Simulation summary

HSE06 hybrid DFT run on As5GeSc8 (I-4, #82), Sb_As (site 1 of 2), 1-in-10 replacement finished: DOS near EF (about ±0.4 eV) = 0.706 states/eV per atom
HSE03 run on Al2Cu5V (Pmmm, #47), neutral Al_Cu (next to 4 Al, 2 Cu and 2 V), calculated in a cell of 32 atoms finished: DOS near EF (about ±0.4 eV) = 0.208 states/eV per atom, total magnetization of the cell = 0.000 Bohr magnetons, maximum atom-resolved spin moment = 2.286 Bohr magnetons
BEEF-vdW run on rock salt scandium phosphide, neutral v_Sc, calculated in a cell of 32 atoms finished: DOS near EF (about ±0.4 eV) = 0.243 states/eV per atom
GFN1-xTB (tight binding) run on sudovikovite (platinum diselenide), Mg_Pt, 1-in-9 replacement finished: DOS near EF (about ±0.4 eV) = 0.286 states/eV per atom
SOGGA run on Mg2Pt9Sb (P4/mmm, #123) finished: DOS near EF (about ±0.4 eV) = 0.590 states/eV per atom
v2-sregTM run on triiron aluminide (Fm-3m, #225), Pd_Al, 1-in-8 replacement finished: DOS near EF (about ±0.4 eV) = 0.899 states/eV per atom, spin polarization around the Fermi energy = -43.07 %, total magnetization of the cell = 51.46 Bohr magnetons, maximum atom-resolved spin moment = 2.368 Bohr magnetons
DFT-LDA run on Si7Zr10 (P-31m, #162), Ga_Si (6-fold site), 1-in-21 replacement finished: DOS near EF (about ±0.4 eV) = 0.647 states/eV per atom
HSE06 hybrid DFT run on TaNb2WCo12 (P3m1), Zr substituting for Nb (site 1 of 2), 1 in 6 finished: DOS near EF (about ±0.4 eV) = 0.439 states/eV per atom
DFT (PBEsol) run on MgRh6W (P4/mmm, #123), Ca_Mg, 1-in-4 replacement finished: DOS near EF (about ±0.4 eV) = 0.862 states/eV per atom
BLYP run on Zr5N5O2 (C2/m), neutral O vacancy, 36-atom cell finished: DOS near EF (about ±0.4 eV) = 0.179 states/eV per atom
DFT (PBEsol) run on In4N3P (P3m1, #156), neutral v_In (site 2 of 4), calculated in a cell of 32 atoms finished: DOS near EF (about ±0.4 eV) = 0.243 states/eV per atom
DFT (PBEsol) run on CaIn6Pt (P4/mmm, #123) finished: DOS near EF (about ±0.4 eV) = 0.326 states/eV per atom